Calculated properties

C2H5-precovered Ru(10-15) (5.9 C2H5 per nm²) with adsorbed NH2NH, surface cell area 1.35 nm² by RPBE//rev-vdW-DF2 (remark: the same calculation in rev-vdW-DF2 missed its lab check on clean surfaces; the layer rearranges into a higher form than its reference, and a lower one may exist; the layer has a lower arrangement that the search missed; the search may have missed a lower arrangement of the layer) => formation energy relative to NH3(g) and H2(g) 2.47 eV, E_ads − E_ads(clean surface), positive if weaker 1.52 eV
oxygen interstitial defect in amorphous In-Ga-Zn oxide of metal composition In:Ga:Zn = 3:1:1, site hosting a peroxo group at defect charge 0, one O neighboring Zn at 1.99 Å and In at 2.18 Å, its partner three In at 2.15, 2.24 and 2.64 Å, Fermi level at the bottom of the conduction band, with respect to 1/2 O2 by r2SCAN (remark: a learned potential made the glass; not checked against measurements, and a related check on crystals missed; a single hole may be bound too weakly; one site in one model) => E^f (q = -1) 0.45 eV